{"formula": "monoclinic ScBi₂FeO₆", "sg": "C2/m", "xc": "PET-OMat-S (machine-learned potential)", "remark": "without LO-TO splitting", "ω_max(Γ) [1/cm]": 686}
{"formula": "orthorhombic GeSi₇", "sg": "Amm2", "case": "at 1.5 GPa", "xc": "PET-OMAD-S (machine-learned potential)", "remark": "without LO-TO splitting", "ω_max(Γ) [1/cm]": 506}
{"formula": "cubic SnSi₇", "sg": "P4̄3m", "case": "-1% biaxial strain in the (001) plane", "xc": "AM05", "remark": "without LO-TO splitting", "ω_max(Γ) [1/cm]": 480}
{"formula": "epsilon-elemental iron", "xc": "EAM (force field)", "remark": "without LO-TO splitting", "ω_max(Γ) [1/cm]": 231}
{"formula": "Hf2Si3N5", "sg": "I4/mmm", "xc": "PET-OMat-S (machine-learned potential)", "remark": "without LO-TO splitting", "ω_max(Γ) [1/cm]": 737}
{"formula": "rock-salt YAs", "sg": "Fm-3m", "xc": "RPBE", "remark": "without LO-TO splitting", "ω_max(Γ) [1/cm]": 170}
{"formula": "monoclinic RbGeBrI₂", "sg": "Cm", "case": "+1.2% uniaxial strain along [001]", "xc": "PBEsol", "remark": "without LO-TO splitting", "ω_max(Γ) [1/cm]": 167}
{"formula": "B2 iron monoaluminide", "case": "+1.6% biaxial strain in the (001) plane", "xc": "EAM (force field)", "remark": "without LO-TO splitting", "ω_max(Γ) [1/cm]": 258}
{"formula": "rocksalt titanium monocarbide", "case": "+1% biaxial strain in the (111) plane", "xc": "PBE", "remark": "without LO-TO splitting", "ω_max(Γ) [1/cm]": 503}
{"formula": "rhombohedral Cd₆Sb₃As", "sg": "R3̄m", "xc": "MACE-MPA-0 (machine-learned potential)", "remark": "without LO-TO splitting", "ω_max(Γ) [1/cm]": 143}
{"formula": "cubic HfCu", "sg": "Pm3̄m", "xc": "PET-OMAD-S (machine-learned potential)", "remark": "without LO-TO splitting", "ω_max(Γ) [1/cm]": 144}
{"formula": "C11b TaNi₂", "xc": "PET-OMat-S (machine-learned potential)", "remark": "without LO-TO splitting", "ω_max(Γ) [1/cm]": 248}